Simulation summary

Compound & System & Method & Remark & Segregation energy from a substitutional site in bulk HfO2 (negative if bound) [eV] \\
\hline
Al in place of Hf at the ($\bar{1}$11) twin boundary in m-HfO$_{2}$ & Hf-site substitution at 0.7 Å from the boundary plane, charge -1, 1.32 nm² per solute atom & DFT (r2SCAN) & not checked against measurements; no finite-size charge correction; the two grains differ in potential & -0.16 \\